Ge (Fd-3m) substitutionally doped with 1.4×10²¹ cm⁻³ V (3.12 at.%), periodic array of neutral dopants, at the undoped r2SCAN lattice, no spin-orbit coupling, conduction band edge taken at L / r2SCAN (remark: not checked against measurements) / free-hole count per dopant: 1
formation of CH3C(CH2)(CH3)NH2* and H* from (CH3)3CNH2* on the Mo(110) slab with EtCp preadsorbed at a surface density of 2.3 nm⁻², 1.75 nm² cell / r²SCAN+rVV10//rev-vdW-DF2 (remark: the same calculation in rev-vdW-DF2 missed its lab check on clean surfaces' barriers; the clean surface's cell may differ in width) / transition-state energy relative to that on the clean surface, both referenced to the gas phase: 0.75 eV
gas-phase ligand-exchange reaction ScH2Br + SiH4 → ScH3 + SiH3Br / PBE0-D3(BJ)//ωB97X-D3(BJ) (remark: not checked against measurements) / heat of reaction ΔH at 298 K: 148.5 kJ mol⁻¹
amorphous InGaZnO4 (cooled at 3 K/ps), In atom (bonded to 6 O; to 7 O without the defect; 2.60 Å from the defect) at interstitial H (charge +1; as a hydroxyl; nearest metals In at 2.6 Å, In at 2.6 Å, In at 2.6 Å, Zn at 2.7 Å and Zn at 3.0 Å) / r2SCAN (remark: such values missed their lab check, which had only other elements; a learned potential made the glass) / nuclear quadrupole interaction constant C_Q(¹¹⁵In): -153 MHz / asymmetry parameter η of the electric field gradient tensor: 0.88